Task: estimate the DFT (r2SCAN) result for AlLiMoOs (F-43m, No. 216).
Answer: cell parameter a 6.039 Å, calculated density 9.655 g/cm^3, mean nearest-neighbor separation 2.615 Å, shortest center-to-vertex distance in the Li coordination polyhedron 2.615 Å and distance from Li to its farthest first-shell neighbor 2.615 Å